Calculated properties

| crystal | case | method | remark | result |
|---|---|---|---|---|
| a shorted capacitor of polar (Pca21) ZrO2 (001) between W(110) electrodes | 8 cation planes thick, bcc W strained to fit the film, abrupt single-domain model, polarization counted from cubic fluorite, with 1/2 F added for each outermost cation at its top interface, polarized toward the top interface, planes counted from the interface that the polarization points away from | r2SCAN+rVV10 | not checked against measurements | N(E_F) in cation plane 7 0.0069 per eV per cation; N(E_F) in cation plane 8 0.16 per eV per cation |
| Ru(0001), with a full layer of H in fcc hollows | Cl atom (bonded to Ga; one of 3 alike) of intact adsorbed GaCl3, coverage 0.99 per nm² | r2SCAN ΔSCF on r2SCAN+rVV10 geometries | its lab check passed, but had no case like this | E_B(Cl 2p3/2) (E_F = 0, calibrated to one experimental line) 197.57 eV |
| Mo atom inserted into amorphous La2Si2O7 | lowest-energy site per supercell, averaged over supercells | HSE06 on r2SCAN geometries | not checked against measurements; a learned potential made the glass | ε(5+/4+) − E_v 2.59 eV; ε(4+/3+) − E_v 3.60 eV; ε(3+/2+) − E_v 4.03 eV; ε(2+/0) − E_v 4.37 eV |
| Nd-doped antipolar orthorhombic Pbca ZrO2 with 6.25% Nd on the cation sites and 1.56% charge-compensating O vacancies on the O sites | in-plane cell vectors of the polar phase's (111) plane scaled by 0% biaxial strain, own orientation of lowest energy, one special quasi-random Zr30Nd2O63 cell | r2SCAN+rVV10 | - | effective number of nearest neighbors of Nd 6.5; mean bond distance of Nd to its bonded neighbours 2.348 Å; effective number of nearest neighbors of Zr 6.7; mean bond distance of Zr to its bonded neighbours 2.148 Å; effective number of nearest neighbors of O 3.4; mean bond distance of O to its bonded neighbours 2.152 Å |